{"formula": "C₂GeInSc₄", "sg": "P-6m2, hexagonal", "case": "neutral scandium on the germanium site, 32-atom cell", "xc": "HSE06", "D(E) averaged from about 0.4 eV below to about 0.4 eV above EF [states/eV per atom]": 0.350}
{"formula": "Pt₅S₄Se₃Te₃", "sg": "P3m1, trigonal", "case": "neutral interstitial tellurium, 45-atom cell", "xc": "HSE06+D3(BJ)", "D(E) averaged from about 0.4 eV below to about 0.4 eV above EF [states/eV per atom]": 0.183}